First-principles data

rhombohedral RbYIn2Br6 (R3) / SevenNet-0 (machine-learned potential) (remark: without LO-TO splitting) / highest zone-center phonon: 156 cm⁻¹